Calculated properties

HSE06 on r²SCAN geometries run on InGaZnO4 (amorphous, low density, 5.53 g/cm³), O atom (bonded to 1 In and 3 Zn; 2.60 Å from the defect) at interstitial H (charge +1; as a hydroxyl; nearest metals Zn at 2.3 Å, Ga at 2.4 Å, Zn at 2.8 Å, Zn at 2.9 Å and Zn at 3.1 Å) (remark: such values missed their lab check; a learned potential made the glass) finished: ¹⁷O NMR quadrupolar coupling parameter C_Q = -3.50 MHz
RPBE run on Al_ad on Al/Ru-terminated Ru2Al3(112) (Os2Al3 type), unreconstructed surface, lowest-energy termination (remark: the same calculation in r2SCAN missed its lab check on pure metals' adatoms; this ideal face wouldn't be stable in equilibrium; uses lower magnetic states in which it wasn't relaxed) finished: Em∥, migration barrier in the [-110] direction = 0.74 eV
B2GP-PLYP-D3(BJ)//ωB97X-D3(BJ) run on the gas-phase dissociative ionization e⁻ + IrOI → IrI + O⁺ + 2 e⁻ (remark: not checked against measurements; a ground state's spin is unsure) finished: thermodynamic threshold energy at 0 K = 18.72 eV
r2SCAN run on amorphous In-Ga-Zn oxide (In:Ga:Zn = 4:2:3), O atom (bonded to 2 In and 1 Ga; 4.00 Å from the defect) at an O vacancy (charge +2; the missing O was bonded to 2 In, 1 Ga and 1 Zn; nearest metals Zn at 2.0 Å, In at 2.3 Å, In at 2.4 Å, Ga at 2.5 Å and Ga at 2.7 Å) (remark: such values missed their lab check; a learned potential made the glass) finished: ¹⁷O NMR quadrupolar coupling parameter C_Q = 6.45 MHz, η (EFG) = 0.50